r2SCAN gives the Σ51 (551)[1-10] symmetric tilt grain boundary in bcc Mo a minimum Mo-Mo internuclear distance of 2.39 Å. r2SCAN predicts that the Σ13 (510)[001] symmetric tilt grain boundary in C11b MoSi2 has a minimum Mo-Mo internuclear distance of 3.02 Å, a nearest-neighbour Mo–Si spacing (minimum) of 2.43 Å and a minimum Si-Si internuclear distance of 2.45 Å.